We ran harmonic transition-state theory on r2SCAN+rVV10//rev-vdW-DF2 on the reaction CHCHC* + O* → CCHC* + OH* on Ru(0001) (remark: the same calculation in rev-vdW-DF2 missed its lab check on barriers) and found that its log10 of the forward rate constant in s⁻¹ (200 °C, per site at unit coverages) is -5.1, its log10 of the forward rate constant in s⁻¹ (300 °C, per site at unit coverages) is -1.9, its log10 of the forward rate constant in s⁻¹ (400 °C, per site at unit coverages) is 0.4 and its log10 of the backward rate constant in s⁻¹ (300 °C, per site at unit coverages) is 5.0.
When the surface reaction CH3N(CH2)CH2(ads) + O(ads) → CH3N(CH)CH2(ads) + OH(ads) on Mo(110) is calculated with harmonic transition-state theory on RPBE//rev-vdW-DF2, the log10 of the forward rate constant in s⁻¹ (200 °C, per site at unit coverages) is -0.7, the log10 of the forward rate constant in s⁻¹ (300 °C, per site at unit coverages) is 1.7, the log10 of the forward rate constant in s⁻¹ (400 °C, per site at unit coverages) is 3.3 and the log10 of the backward rate constant in s⁻¹ (300 °C, per site at unit coverages) is 8.1.